{"formula": "orthorhombic Cr2CaS4", "sg": "Pnma", "xc": "r²SCAN", "maximum magnetic moment on an individual atom [μ_B]": 2.75, "J_s [T]": 0.00, "FM stabilisation energy against the most favourable competing order [meV per magnetic atom]": -5}
{"formula": "FeF3", "sg": "P6322", "xc": "r2SCAN+U", "maximum magnetic moment on an individual atom [μ_B]": 4.09, "J_s [T]": 0.00, "FM stabilisation energy against the most favourable competing order [meV per magnetic atom]": -119, "experimental value": "FeF3 (R-3c): saturation magnetisation 0.00402 T (300 K, weak ferromagnetic moment); FeF3 (pyrochlore, Fd-3m): ordered moment 3.32 μB (for Fe, neutron diffraction)"}
{"formula": "cubic Fe12Ti12N5", "sg": "F-43m", "xc": "r²SCAN", "maximum magnetic moment on an individual atom [μ_B]": 2.57, "J_s [T]": 0.74, "magnitude of the spin polarization at the Fermi level [%]": 10, "FM stabilisation energy against the most favourable competing order [meV per magnetic atom]": 94}
{"formula": "SrCrSi", "sg": "P4/nmm", "xc": "r²SCAN", "maximum magnetic moment on an individual atom [μ_B]": 3.29, "J_s [T]": 0.00, "magnitude of the spin polarization at the Fermi level [%]": 0.00, "FM stabilisation energy against the most favourable competing order [meV per magnetic atom]": -79.2}
{"formula": "triclinic ReGaI6", "sg": "P-1", "xc": "r2SCAN+rVV10", "maximum magnetic moment on an individual atom [μ_B]": 0.67, "J_s [T]": 0.00, "FM stabilisation energy against the most favourable competing order [meV per magnetic atom]": -10}
{"formula": "Sr4ON2", "sg": "P2/m", "xc": "r²SCAN", "maximum magnetic moment on an individual atom [μ_B]": 0.25, "J_s [T]": 0.01, "magnitude of the spin polarization at the Fermi level [%]": 43, "FM stabilisation energy against the most favourable competing order [meV per magnetic atom]": -54}
{"formula": "Y2CoNi9", "sg": "Immm", "xc": "r²SCAN", "maximum magnetic moment on an individual atom [μ_B]": 1.89, "J_s [T]": 0.36, "magnitude of the spin polarization at the Fermi level [%]": 51, "FM stabilisation energy against the most favourable competing order [meV per magnetic atom]": 185.4}
{"formula": "AgMg2F6", "sg": "P42/mnm", "xc": "HSE06", "maximum magnetic moment on an individual atom [μ_B]": 0.65, "J_s [T]": 0.00, "FM stabilisation energy against the most favourable competing order [meV per magnetic atom]": -5}
{"formula": "orthorhombic VTi2N3", "sg": "Immm", "xc": "r²SCAN", "maximum magnetic moment on an individual atom [μ_B]": 1.35, "J_s [T]": 0.00, "magnitude of the spin polarization at the Fermi level [%]": 0.00, "FM stabilisation energy against the most favourable competing order [meV per magnetic atom]": -56}
{"formula": "trigonal Mo3N4", "sg": "P-31m", "xc": "r²SCAN", "remark": "the magnetic order is undecided", "maximum magnetic moment on an individual atom [μ_B]": 0.52, "J_s [T]": 0.04, "magnitude of the spin polarization at the Fermi level [%]": 59, "FM stabilisation energy against the most favourable competing order [meV per magnetic atom]": 0.9}
{"formula": "MnFeO2(OH)", "sg": "Pnnm", "xc": "r2SCAN+U+rVV10", "maximum magnetic moment on an individual atom [μ_B]": 4.12, "J_s [T]": 0.00, "FM stabilisation energy against the most favourable competing order [meV per magnetic atom]": -91}
{"formula": "monoclinic CuSrAsF7", "sg": "P2_1/c", "xc": "r²SCAN", "remark": "the magnetic order is undecided", "maximum magnetic moment on an individual atom [μ_B]": 0.76, "J_s [T]": 0.00, "FM stabilisation energy against the most favourable competing order [meV per magnetic atom]": 0.0}
{"formula": "monoclinic CoBiSrSbO6", "sg": "Pc", "xc": "r2SCAN+U", "maximum magnetic moment on an individual atom [μ_B]": 2.60, "J_s [T]": 0.00, "FM stabilisation energy against the most favourable competing order [meV per magnetic atom]": -8}
{"formula": "monoclinic PbNi2Gd3", "sg": "P2_1/m", "xc": "r²SCAN", "maximum magnetic moment on an individual atom [μ_B]": 7.21, "J_s [T]": 1.82, "magnitude of the spin polarization at the Fermi level [%]": 16, "FM stabilisation energy against the most favourable competing order [meV per magnetic atom]": 4}
{"formula": "BaBiCuF7", "sg": "Pc", "xc": "r²SCAN", "remark": "the magnetic order is undecided", "maximum magnetic moment on an individual atom [μ_B]": 0.78, "J_s [T]": 0.00, "FM stabilisation energy against the most favourable competing order [meV per magnetic atom]": 0.0}
{"formula": "cubic MgCu2O4", "sg": "Fd-3m", "xc": "r2SCAN+U", "maximum magnetic moment on an individual atom [μ_B]": 1.02, "J_s [T]": 0.65, "FM stabilisation energy against the most favourable competing order [meV per magnetic atom]": 13}
{"formula": "LiNbO3-type OsLiO3", "sg": "R3c", "xc": "r²SCAN", "maximum magnetic moment on an individual atom [μ_B]": 1.03, "J_s [T]": 0.00, "FM stabilisation energy against the most favourable competing order [meV per magnetic atom]": -229}
{"formula": "FeSbAs", "sg": "Pmn21", "xc": "r²SCAN", "maximum magnetic moment on an individual atom [μ_B]": 2.01, "J_s [T]": 0.00, "magnitude of the spin polarization at the Fermi level [%]": 0.00, "FM stabilisation energy against the most favourable competing order [meV per magnetic atom]": -21}
{"formula": "orthorhombic Sn2InCo", "sg": "Immm", "xc": "r²SCAN", "maximum magnetic moment on an individual atom [μ_B]": 0.72, "J_s [T]": 0.00, "magnitude of the spin polarization at the Fermi level [%]": 0.00, "FM stabilisation energy against the most favourable competing order [meV per magnetic atom]": -5}
{"formula": "GeRu2O7", "sg": "P-1", "xc": "r2SCAN+rVV10", "remark": "the magnetic order is undecided", "maximum magnetic moment on an individual atom [μ_B]": 1.00, "J_s [T]": 0.24, "magnitude of the spin polarization at the Fermi level [%]": 54}
{"formula": "BaGa2MoS6", "sg": "P63/mcm", "xc": "r²SCAN", "remark": "the magnetic order is undecided", "maximum magnetic moment on an individual atom [μ_B]": 1.22, "J_s [T]": 0.00, "magnitude of the spin polarization at the Fermi level [%]": 0.00}
{"formula": "tetragonal Cr2GeO5", "sg": "I4_1/amd", "xc": "r2SCAN+U", "maximum magnetic moment on an individual atom [μ_B]": 2.42, "J_s [T]": 0.00, "FM stabilisation energy against the most favourable competing order [meV per magnetic atom]": -47}
{"formula": "orthorhombic HfMn3SrN5", "sg": "Cmcm", "xc": "r²SCAN", "maximum magnetic moment on an individual atom [μ_B]": 3.47, "J_s [T]": 0.00, "magnitude of the spin polarization at the Fermi level [%]": 0.00, "FM stabilisation energy against the most favourable competing order [meV per magnetic atom]": -93}
{"formula": "tetragonal Ba3CS", "sg": "P4/nmm", "xc": "r²SCAN", "remark": "the magnetic order is undecided", "maximum magnetic moment on an individual atom [μ_B]": 0.14, "J_s [T]": 0.00, "magnitude of the spin polarization at the Fermi level [%]": 2}